Calculated properties

r2SCAN gives a pair made of a C substitutional on O and a Si substitutional on Hf in ordered Hf0.5Zr0.5O2 in Pc (polar orthorhombic phase, Hf and Zr in alternate (001) planes, charge +2, on the O site with 2 Hf at 2.12 to 2.24 Å and 2 Zr at 2.15 to 2.26 Å, atom: O with 1 Si at 1.69 Å, 1 Zr at 2.19 Å and 1 Hf at 2.25 Å, 1.7 Å from the defect) a Bader charge of O (ground state) of -1.49 e and a change in the Bader charge of O (from the perfect crystal) of -0.17 e. LAK on r2SCAN geometries predicts that an O atom (bonded to 2 In and 2 Zn; 3.57 Å from the defect) at interstitial H (charge +1; as a hydroxyl; nearest metals In at 2.5 Å, In at 2.6 Å, Zn at 2.7 Å, In at 2.8 Å and Zn at 2.9 Å) in non-crystalline In-Zn oxide of metal composition In:Zn = 2:1 (remark: such values missed their lab check; a learned potential made the glass) has a quadrupole coupling C_Q of ¹⁷O of -1.47 MHz. RPBE//rev-vdW-DF2 predicts that cyclo[CCHCH(O)CHCH]* → cyclo[CCHCHCHCH]* + O* on Pt(111) has an activation barrier from the adsorbed reactant of 0.95 eV. r2SCAN predicts that Mo5Si3 in I4/mcm (W5Si3-type structure, in shear on (110) along [1-11], other stresses relaxed) has a strain normal to the plane (at 1.4% shear strain) of 0.0 %, a strain normal to the plane (at 3.5% shear strain) of 0.1 %, a strain normal to the plane (at 7% shear strain) of 0.4 %, a strain normal to the plane (at 10.5% shear strain) of 0.8 %, a strain normal to the plane (at 14% shear strain) of 1.5 % and a strain normal to the plane (at 17.5% shear strain) of 2.2 %. RPBE on rescaled r2SCAN geometries predicts that a substrate-free layer, 0.22 nm thick, parallel to the (110) plane of tetragonal Al3Ru2 in I4/mmm (1-atomic-layer slab) has a density of states at the Fermi level of 0.653 states/(eV atom). harmonic transition-state theory on rev-vdW-DF2 predicts that SiH3N(CH3)2* → SiH2N(CH3)2* + H* on F-precovered, Si-terminated tetragonal WSi2(112) (14.5 F/nm²) (A = 1.24 nm²) (remark: this method missed its lab check on clean surfaces' barriers; the layer has a lower arrangement that the search missed; the surface itself rearranges; the layer rearranges into a higher form than its reference, and a lower one may exist; may include a further rebuilding of the surface; any barrier to entering the layer is left out; may be too fast, as any rise to the separated fragments isn't counted) has a log10 of the reaction probability per collision from the gas (300 °C, if the layer doesn't block it) of -7.9. r2SCAN+rVV10 gives one Sn adatom on free-standing 1L 1H-MoS2 with one substitutional Re (Re_Mo) (landing site, 81 atoms in the sheet supercell) a highest filled level relative to the vacuum (on the atom's side) of -4.44 eV and a lowest empty level relative to the vacuum (on the atom's side) of -4.23 eV. rev-vdW-DF2//r2SCAN+rVV10 predicts that O-covered Rh(111) at a coverage of 5.4 O atoms/nm², starting from the clean surface (cell area 0.75 nm²) (remark: r2SCAN+rVV10 missed its lab check on level shifts; r2SCAN+rVV10's magnetism here may be an artefact) has a work function of 6.04 eV and a change in work function from the unmodified surface of 0.60 eV. r2SCAN gives NiAl3 in Pnma (cementite-type structure, axes c < a < b, in tension along [001], other stresses relaxed) a volume change (at 13.8% tensile strain) of 6.0 %, a volume change (at 15% tensile strain) of 6.5 %, a volume change (at 16.2% tensile strain) of 6.9 % and a volume change (at 17.5% tensile strain) of 7.2 %. r2SCAN+rVV10 gives Mn cluster with 6 atoms on a free-standing MoS2 single layer containing V_S at one in 16 top S sites (lowest-energy geometry found, no chemical reaction with the support) (remark: this method missed its lab check; each separated part has a vacancy of its own; rests on an intact structure that is metastable against reacting with the surface) an energy to detach one atom as an isolated adatom of -0.85 eV and an energy to split into adsorbed clusters of 3 and 3 atoms of -0.42 eV. r2SCAN gives a Zn atom (bonded to 4 O and 1 H; to 4 O without the defect; 2.19 Å from the defect) at interstitial H (charge -1; as H on metal; nearest metals Ga at 1.6 Å, Zn at 2.2 Å, Ga at 2.5 Å, Zn at 2.9 Å and Zn at 3.0 Å) in amorphous Ga-Zn oxide (Ga:Zn = 1:1) (remark: not checked against measurements; a learned potential made the glass; usually not the lowest form at this charge; without the cell's charged background, about 0.2 eV higher per unit of positive charge; with the core hole its sign may differ) an initial-state Zn 1s binding-energy shift (relative to its element's mean in the defect-free film) of -0.30 eV and an initial-state Zn 1s binding-energy shift (relative to the same atom without the defect) of -0.14 eV. r2SCAN+rVV10//rev-vdW-DF2 gives the elementary reaction Ta(NH)I3* + H* → Ta(NH)I2* + HI* on ε-TaN(10-11) with N termination (remark: this method puts whole depositions too far uphill; a pose with a barely broken bond is lower) a reaction energy (each species adsorbed separately) of 0.60 eV. r2SCAN+rVV10//rev-vdW-DF2 gives bond scission in Si3H8* to give SiH3SiH2* and SiH3* on Si-terminated CoSi2(111) with a pre-existing Co adlayer of 5.4 atoms per nm² (A = 1.12 nm²) (remark: the same calculation in rev-vdW-DF2 missed its lab check on clean surfaces' barriers; the program warned about an electronic state; the path may rise further; only an estimate, as no saddle converged) an energy of the transition state relative to the gas-phase reactant of -2.81 eV. RPBE//r2SCAN+rVV10 gives the reaction Mg* + 2 F* + 2 SiI4(g) → Mg vacancy + MgI2(g) + 2 SiFI3(g) at a top Mg atom (originally bonded to 5 F) on MgF2 surface with (110) orientation (cell area 1.58 nm²) (remark: r2SCAN+rVV10 missed its lab check on which materials etch) an overall reaction energy per atom removed of 2.93 eV. r2SCAN on HSE06 geometries gives a pair made of a F substitutional on O and a Hf substitutional on Al in θ-aluminum(III) oxide in C2/m (charge -1, spin 1/2, on the O site with 3 Al at a mean 1.83 Å and the Al site with 6 O at a mean 1.93 Å, about C1 symmetry, nucleus: O with 3 Al at 1.76 to 1.81 Å, 3.26 Å from the atom with the most spin) a quadrupole coupling eQVzz/h of ¹⁷O of 3.37 MHz and a net spin on the atom (in its Voronoi cell) of 0.049 electrons. r2SCAN gives an Ag substitutional on Mg in periclase (magnesium monoxide) (μ_tot(q = 0) = 1 μB, μ_tot(q = -1) = 0 μB) (remark: from an extrapolated curve; such barriers missed their lab check, and real ones can be far lower) a classical capture barrier from the configuration-coordinate curves (hole capture at charge -1) of 0.30 eV. r2SCAN gives an O atom (bonded to 1 Ga and 2 Zn; 3.56 Å from the defect) at an O vacancy holding two H (charge +2; as one H on metal and a hydroxyl; the missing O was bonded to 1 Ga and 3 Zn; nearest metals Zn at 1.7 Å, Zn at 2.0 Å, Zn at 2.9 Å, Ga at 3.0 Å and Zn at 3.1 Å) in non-crystalline Ga-Zn oxide of metal composition Ga:Zn = 1:2 (remark: not checked against measurements; a learned potential made the glass; includes a lasting rearrangement of the glass; without the cell's charged background, about 0.2 eV higher per unit of positive charge; with the core hole its sign may differ) an initial-state O 1s binding-energy shift (relative to its element's mean in the defect-free film) of -0.31 eV and an initial-state O 1s binding-energy shift (relative to the same atom without the defect) of -0.05 eV. transition-state theory on RPBE with r2SCAN+rVV10's prefactor gives a single Nb adatom at an A step (with a square microfacet) of Al(111) (remark: the same calculation in r2SCAN+rVV10 missed its lab check on barriers; the adatom is metastable, as it's lower once it enters or rearranges the surface; functionals disagree on its spin) a rate per path of hopping along the step's foot (25 °C) of 800000 s⁻¹, a rate per path of hopping along the step's foot (100 °C) of 1.7e+07 s⁻¹, a rate per path of hopping along the step's foot (250 °C) of 5.6e+08 s⁻¹ and a rate per path of hopping along the step's foot (400 °C) of 3.9e+09 s⁻¹. LC-ωPBE-D3(BJ)/SMD//B3LYP-D4 gives the rupture of the Si–N linkage of SiF3–NHSi(OH)3 (a molecular model of silicon nitride) on reaction with the F⁻ ion in water (with 3 extra explicit water molecules and 1 M etchant, via an associative route) (remark: this method missed its lab check; the change with temperature is unreliable; ωB97M-V's Si-N barriers are far below those from measured etch rates) a log10 of the Eyring rate per bond in s⁻¹ (80 °C, 1 mol/L of etchant) of 5.7. CCSD(T)//ωB97X-D3(BJ) predicts that the gas-phase ligand exchange WF6 + GeH4 → WHF5 + GeH3F (remark: not checked against measurements) has a reaction enthalpy at 298 K of 116.3 kJ/mol. LDA gives HfO2 (polar orthorhombic, No. 29) doped with Ba and W on 3.12% and 3.12% of the cation sites respectively (zero pressure, one Hf30BaWO64 SQS) (remark: not checked against measurements) a Hill bulk modulus of 218 GPa and a Hill shear modulus of 109 GPa. r2SCAN predicts that a regular Si-O bond near the HfO2/Si(001) interface (0.4 Å into the Si from interface 1, the upper (001) face of Si against HfO2, total charge 0, reaction: Si-O + H2O → Si-OH + H-O) (remark: one path at one site in one model; the bonds that change differ from those named; only H's modes are counted, with one too many at the saddle; not checked against measurements) has a zero-point correction to the forward barrier (with hydrogen) of -0.080 eV, a zero-point correction to the forward barrier (with deuterium) of -0.056 eV, a zero-point correction to the reverse barrier (with hydrogen) of -0.047 eV, a zero-point correction to the reverse barrier (with deuterium) of -0.033 eV, a zero-point correction to the reaction energy (with hydrogen) of -0.033 eV and a zero-point correction to the reaction energy (with deuterium) of -0.023 eV. optB88-vdW//rev-vdW-DF2 predicts that CH2C(CH)CH2 on Hf/N-terminated HfN(100) (remark: the same calculation in rev-vdW-DF2 missed its lab check) has a formation energy (against CH4(g) and H2(g)) of 3.28 eV. r2SCAN+rVV10//rev-vdW-DF2 gives IrF_ad on the IrAl(110) facet terminated by both Al and Ir in the presence of 15.6 preadsorbed aluminum atoms per nm² (A = 1.02 nm²) (remark: the same calculation in rev-vdW-DF2 missed its lab check on clean surfaces) a formation energy (against Ir(s), HF(g) and H2(g)) of -0.99 eV and a change in adsorption energy from the clean surface (positive if weaker) of -1.86 eV. r2SCAN+rVV10 + harmonic transition-state theory on rescaled rev-vdW-DF2 geometries and vibrations gives outward diffusion of H at the Ti(0001) surface (1.9 H atoms/nm², from its most stable site up to 2.15 Å deep to that on the surface, no tunneling) (remark: the same calculation in rev-vdW-DF2 missed its lab check; magnetic, but relaxed without spin) a log10 of the rate constant in s⁻¹ (200 °C) of 8.9, a log10 of the rate constant in s⁻¹ (300 °C) of 9.7 and a log10 of the rate constant in s⁻¹ (400 °C) of 10.2. r2SCAN+rVV10 predicts that (P, N) co-doped anatase TiO2 (1 P_Ti + 1 N_O in 16 f.u.) (most stable arrangement identified, P1 cell fully relaxed at 0 GPa) (remark: not checked against measurements) has a mean bond length of Ti of 1.939 Å, an effective coordination number of Ti of 5.7, a mean bond length of P of 1.570 Å and an effective coordination number of P of 4. HISS predicts that a Rh substitutional on Sn in rutile tin(IV) oxide in P4_2/mnm (μ_tot(q = +1) = 2 μB, μ_tot(q = 0) = 1 μB) (remark: such values missed their lab check) has a vertical emission energy if radiative (electron capture at charge +1) of 2.20 eV, a vertical photoionization energy (electron release from charge 0) of 3.63 eV, a vertical emission energy if radiative (hole capture at charge 0) of 0.42 eV and a vertical photoionization energy (hole release from charge +1) of 1.85 eV. r2SCAN+rVV10 on rescaled r2SCAN geometries predicts that the V_C–P complex in cubic titanium(IV) carbide (TiC) in Fm-3m (P coordinated by 6 Ti, vacancy formation energy included, P referenced to P2 gas and removed C to elemental C) (remark: not checked against measurements) has a solution energy (without zero-point energy) of -0.05 eV and a solution energy (with zero-point energy from r2SCAN) of 0.01 eV. HSE06 on r2SCAN geometries gives an O atom (bonded to 4 Ga; 2.27 Å from the defect) at an O vacancy (charge +2; the missing O was bonded to 1 In and 2 Ga; nearest metals Ga at 2.3 Å, Ga at 2.4 Å, In at 2.6 Å, Zn at 2.8 Å and Ga at 3.1 Å) in amorphous multicomponent oxide with In, Ga and Zn cations in a mole ratio of 2:3:1 (remark: such values missed their lab check; a learned potential made the glass; includes a lasting rearrangement of the glass) a quadrupole coupling C_Q of ¹⁷O of 3.96 MHz. B3LYP-D4/C-PCM with no outer waters gives the aqueous species FeCl2(OH)(H2O)2⁻ (trigonal bipyramidal, quintet) a highest harmonic wavenumber of 3817 cm-1. DD-r2SCAN predicts that a pair made of a Sr substitutional on Zr and a Ta substitutional on Zr in baddeleyite (zirconium(IV) oxide) (ground-state configuration in each charge state) (remark: the supercell may bias an open shell's anisotropy; not checked against measurements) has a slope of the formation energy with tensile biaxial strain in the (001) plane (charge -2, Fermi level at the valence band top) of -266 meV/% and a slope of the formation energy with tensile strain under uniaxial stress along [100] (charge -2, Fermi level at the valence band top) of -142 meV/%. r2SCAN molecular dynamics gives one impact of a neutral 25 eV Ne atom on bare α-quartz SiO2(0001), closed by siloxane bridges (incident along the normal, aimed at a point 0.1 Å from the highest Si atom, on a line that passes 1.57 Å from O at the top and 1.51 Å from O 0.1 Å below the top, slab at 0 K) (remark: one trajectory, not a mean) a greatest depth of the Ne (below the host's highest atom, negative above it) of -0.40 Å, a closest approach of the projectile to any O atom of 1.67 Å, a closest approach of the projectile to any Si atom of 1.18 Å, a greatest recoil energy of any of the slab's Si atoms of 6.45 eV and a greatest recoil energy of any of the slab's O atoms of 5.94 eV.